At the CCSD(T)//ωB97X-D3(BJ) level, the gas-phase ion-pair formation e⁻ + ReO2(NMe2) → ReO2⁻ + NMe2⁺ (rearranged) + e⁻ (remark: not checked against measurements; some of this molecule's thresholds have a large triples correction) shows a minimum energy thermochemically required for the reaction at 0 K of 7.81 eV.
At the PBEsol on HSE06 geometries level, the tantalum-oxygen pair (Ta_Zr–O_i) in monoclinic zirconia (charge 0, spin 1/2, about C1 symmetry, nucleus: Zr with 8 O at 2.05 to 2.39 Å, 2.19 Å from the atom with the most spin) (remark: this charge is never the stable one) shows an e²qQ/h (⁹¹Zr) of 20.8 MHz and a ∫(ρ↑ − ρ↓) dV over the atom's Voronoi cell of -0.011 electrons.